Simulation summary

## ZrPtCuIn in F-43m
DFT (r2SCAN) results
colour parameter L*: 72
a* coordinate in CIELAB color space: 3
colour coordinate b*: 0.00
colour coordinate C* (CIELAB): 3